First-principles data

## Y6TeO12 in R-3, interstitial Te
r2SCAN with HSE06 band edges results
remark: further charges may be stable
emission width at 300 K (hole capture at charge +3): 0.78 eV

## WYN₃ in P2₁/m, tungsten-on-yttrium antisite defect
r2SCAN with HSE06 band edges results
emission width at 300 K (hole capture at charge +2): 0.48 eV